CaF2 [Pnma] was studied in WC, where its ΔE_f equals -4.21 eV/atom. Measurements on CaF2 (Fm-3m) find a formation enthalpy of -1219.6 kJ/mol, or -4.2134 eV/atom.

Within PBEsol, LaMo2Si2C [P4/mmm] is found to have a stiffness matrix element C33 of 300.3 GPa, a stiffness matrix element C44 of 96.67 GPa, an orientationally averaged unscreened plasma frequency of 3.668 eV, an in-plane Drude plasma frequency of 3.818 eV, a Drude plasma frequency for light polarized along c of 3.347 eV and a ρ × λ (directional average) of 15.87 10⁻¹⁶ Ω m².

B4PAsSb2 [R3m] (under uniaxial strain of +1% in the [11-20] direction) was studied in PET-OMAD-S+D3(BJ) (machine-learned potential), where its lowest optical phonon frequency at Γ (imaginary shown as negative) equals 74.65 cm⁻¹.

Within LDA, AlB2N3 [I-4m2] (under 1.5 GPa pressure) is found to have a calculated bandgap of 3.17 eV.

GaSeI [P21/m] was studied in SevenNet-0+D3(BJ) (machine-learned potential), where its ΔE_f equals -0.70 eV/atom.

Sc2ZnAl3 [R-3m] (under biaxial strain of +0.75% in the (0001) plane) was studied in AM05, where its average volume per atom equals 17.6 A^3/atom.

Within HSE06, argentous fluoride (AgF) [P63/mmc] (remark: doubtful: it relaxed to a cell whose proportions differ from the given one's by over 8%) is found to have a lowest optical phonon frequency at Γ (imaginary shown as negative) of 59.64 cm⁻¹.

Ga2STe2 [Imm2] (at 2 GPa) was studied in PBEsol, where its calculated bandgap equals 1.00 eV.